Simulation summary

1. β-Si3N4(0001) surface with 6.0 NH2/nm² and 6.0 NH/nm², reaction N-SiCl3* + H → N-SiCl2* + HCl (ligand's removal by a hydrogen atom; following N-H* + SiCl4 → N-SiCl3* + HCl; the grafted Si is bonded to one NH of the surface), periodic surface cell, 1.50 nm²: transition-state theory on ωB97M-V//r2SCAN+rVV10 (remark: not checked against measurements; a lower path may exist) decadic logarithm of the rate per available site in 1/s, from the gas phase over the barrier, at 1 Torr and 100 °C -7.0, decadic logarithm of the rate per available site in 1/s, from the gas phase over the barrier, at 1 Torr and 200 °C -4.4, decadic logarithm of the rate per available site in 1/s, from the gas phase over the barrier, at 1 Torr and 300 °C -2.7, decadic logarithm of the rate per available site in 1/s, from the gas phase over the barrier, at 1 Torr and 400 °C -1.4
2. P substituting for Al at the Σ11 (113)[1-10] symmetric tilt grain boundary in L12 Al3Sc, substituting for Al 2.5 Å from the boundary plane, one solute atom per 1.11 nm²: r²SCAN (remark: not checked against measurements) energy change on moving the solute from a substitutional site in bulk Al3Sc to the segregation site -0.35 eV
3. gas-phase dissociative ionization e⁻ + GeH3Me → GeH3 + CH3⁺ + 2 e⁻: ωB97M-V//ωB97X-D3(BJ) (remark: not checked against measurements) thermochemical onset at 0 K 13.04 eV
4. a-Ga-Zn-O (cation ratio Ga:Zn = 5:1), O atom (bonded to 2 Ga and 1 Zn at 1.84 to 2.07 Å), pristine, quenched model 2: HSE06 on r2SCAN geometries (remark: such values missed their lab check; a learned potential made the glass) ¹⁷O C_Q 5.41 MHz
5. monoclinic HfO2 in P21/c, Al on Hf's site next to Si on Hf's site, charge -1, atom: Si with 4 O at 1.66 to 1.68 Å, part of the defect: r2SCAN ΔSCF (remark: such values missed their lab check; the frozen core may make Si's shifts 10 to 20% too large) Si 2p core-level binding energy shift relative to substitutional Si on the Hf site in charge state 0 -0.59 eV, initial-state term of ΔEB(Si 2p) (reference: Si on the Hf site, defect charge 0) -0.67 eV, final-state contribution to the Si 2p core-level shift relative to Si on the Hf site in charge state 0 0.08 eV
6. otherwise H-covered Si(001)-2×1, band of the rock of SiH2 bonded to Cl and Ge (one mode per cell) at the reacting site after the step SiH2Cl2(g) → SiH2Cl* + Cl* (at the two atoms of one dimer (bare Si and bare Ge)), 2.4 nm² cell: rev-vdW-DF2 (remark: the product may have lower forms) ν̃_harm 458 cm⁻¹
7. bilayer of GaSe-type Ga2SSe (Se-Ga-Ga-S from the bottom) on H-MoTe2 midway between AbA BaaB and AbA CbbC stacking, site letters run upward, cations lowercase and anions uppercase, layers constrained to equal in-plane lattice constants: rev-vdW-DF2 (remark: not checked against measurements; sensitive to the choice of valence shells) energy relative to AbA BaaB stacking 22.12 meV per unit cell, d_int (distance between the layers' facing atomic planes) 3.473 angstrom
8. ionizing collision of an electron with a free C6F12O molecule producing CF3CFC(O)CF(CF3)2 + F⁺ + 2e, parent molecule: perfluoro(2-methyl-3-pentanone): ωB97M-V//ωB97X-D3(BJ) thermochemical onset at 0 K 21.96 eV
9. atomic O adsorbed on Ru(10-15) precovered with 8.9 O per nm², 1.35 nm² cell: RPBE//rev-vdW-DF2 (remark: the same calculation in rev-vdW-DF2 missed its lab check on clean surfaces; the layer rearranges into a higher form than its reference, and a lower one may exist; the search may have missed a lower arrangement of the layer) E_f (vs. H2O(g), H2(g)) 1.11 eV, weakening of adsorption relative to the clean surface (positive if weaker) 1.57 eV
10. gaseous NiCl2(PH3)⁻, anion of: dichloro(phosphine)nickel: ωB97M-V//ωB97X-D3(BJ) spin degeneracy of the electronic ground state 2
11. a-In-Zn-O (cation ratio In:Zn = 1:2), Zn atom (bonded to 5 O; 2.60 Å from the defect) at interstitial H (charge -1; as a hydroxyl; nearest metals Zn at 2.3 Å, Zn at 2.6 Å, Zn at 2.6 Å, Zn at 2.6 Å and Zn at 2.7 Å): r²SCAN (remark: such values missed their lab check; a learned potential made the glass; it may ionize in a larger cell; metals trap two of the electrons, and in HSE06 such forms are almost never as stable as charge +1) ⁶⁷Zn quadrupolar coupling constant C_Q -20.1 MHz, EFG asymmetry parameter η 0.54
12. gas-phase bond cleavage in NiI(NH2)⁻ yielding Ni(NH2) + I⁻: ωB97M-V//ωB97X-D3(BJ) (remark: not checked against measurements) dissociation energy at 0 K 2.20 eV
13. free-standing θ-Al2O3(001) slab (C2/m) with 6 cation layers, indices based on a 11.8 × 2.9 × 5.6 Å unit cell, 2×1 supercell, coverage of 2 H2O per 34 Å² on each side: r2SCAN+rVV10 (remark: not checked against measurements) average net cation charge from Bader analysis in cation layer 1 from the surface, mean of both surfaces 2.50 e, average net cation charge from Bader analysis in cation layer 2 from the surface, mean of both surfaces 2.50 e, average net cation charge from Bader analysis in cation layer 3 from the surface, mean of both surfaces 2.50 e
14. Si4O5N2 on Si(001), O atom (bonded to 2 Si at 1.64 Å with an angle of 154°; 2.6 Å from the defect's centre; 3.5 Å into the amorphous Si4O5N2 from the interface) at an O vacancy (charge 0; 4.8 Å into the amorphous Si4O5N2 from the interface) in a stack: HSE06 ΔSCF (remark: atoms' shifts narrowly missed their lab check; one small model of the interface) ΔBE (O 1s, same atom, with defect minus without) -0.27 eV
15. amorphous InGaZnO_x (In/Ga/Zn molar ratio 1/2/1), O atom (neighbours Ga at 1.89 Å (which has 4 O), Zn at 1.99 Å (4 O), Ga at 1.99 Å (4 O), In at 2.29 Å (5 O); 2.43 Å from the defect) at interstitial H (charge -1; as H on metal; nearest metals Ga at 1.7 Å, In at 2.1 Å, In at 2.4 Å, Zn at 2.8 Å and In at 3.0 Å): r2SCAN ΔSCF (remark: not checked against measurements; a learned potential made the glass; usually not the lowest form at this charge; includes a lasting rearrangement of the glass; without the cell's charged background, about 0.2 eV higher per unit of positive charge) O 1s core-level binding energy shift relative to the O average in the defect-free film -0.30 eV
16. 5-layer WSe2 with AbA BcB AbA CaC AcA stacking, stacking listed bottom to top, anions in uppercase: LDA (remark: not checked against measurements) cell parameter a (kept at the isolated-layer value) 3.252 angstrom, electrostatic potential step Δφ across the slab (vacuum above minus below) 64.6 mV, 2D polarization Pz (+z upward, normal to the layers) 0.572 pC/m
17. gas-phase dissociation ZnMe(OiPr) → ZnMe + OiPr: B2GP-PLYP-D3(BJ)//ωB97X-D3(BJ) (remark: not checked against measurements) bond dissociation energy at 0 K 3.86 eV
18. YAl3N4 in Cm, Si on Al's site, an ordered alloy, on the 2a site with 4 N neighbours at a mean 1.96 Å: r²SCAN dNN(Si–N) at q = +1 1.79 angstrom, Δr(Si) from the lattice site, q = +1 0.13 angstrom, dNN(Si–N) at q = -1 1.81 angstrom, Δr(Si) from the lattice site, q = -1 0.33 angstrom
19. amorphous In-Ga-Zn oxide (In:Ga:Zn = 2:3:1), O atom (bonded to 2 Ga and 1 Zn; to 1 In, 1 Ga and 1 Zn without the defect; 3.64 Å from the defect) at an O vacancy (charge 0; the missing O was bonded to 1 In and 3 Ga; nearest metals In at 1.8 Å, Ga at 2.0 Å, Ga at 2.3 Å, Ga at 2.3 Å and Zn at 3.5 Å): LAK on r2SCAN geometries (remark: such values missed their lab check; a learned potential made the glass) ¹⁷O C_Q 4.79 MHz
20. Si dangling bond (backed by two Si and one O) with P in place of the Si near the interface of Al2O3 on Si(001), 0.6 Å beneath the top (001) surface of Si in contact with Al2O3, interface 1: HSE06 (remark: one site in one model; the defect moves or rebonds away from this site) net spin magnetic moment in charge state -2 0.00 μB, minimum bond length at the P atom (P–Si bond), charge state -2 2.231 angstrom, IAO charge of the P atom, charge state -2 -0.40 e
21. reaction NH3* + Br* → NH2* + HBr* on Si-terminated NbSi2(10-12): RPBE//rev-vdW-DF2 activation energy Ea (reference: reactants adsorbed separately) 1.39 eV
22. gas-phase dissociative electron attachment e⁻ + TaMe4 → TaMe3⁻ + CH3: B2GP-PLYP-D3(BJ)//ωB97X-D3(BJ) (remark: not checked against measurements; a structure keeps a stray imaginary mode; a ground state's spin is unsure; spin-contaminated) thermochemical onset at 0 K 2.84 eV
23. the gas-phase dissociation Ni(CO)3(OH2) → Ni(CO)3 + H2O: B2GP-PLYP-D3(BJ)//ωB97X-D3(BJ) (remark: not checked against measurements) bond dissociation energy at 0 K 0.43 eV
24. gas-phase reaction GeMe3(O2CH) → GeMe3 + O2CH: a collision-limit estimate on ωB97M-V//PBE0-D3(BJ) (remark: not checked against measurements) maximum possible log10 k∞ at 200 °C, k∞ in s⁻¹ -30.1, maximum possible log10 k∞ at 300 °C, k∞ in s⁻¹ -21.6, maximum possible log10 k∞ at 400 °C, k∞ in s⁻¹ -15.5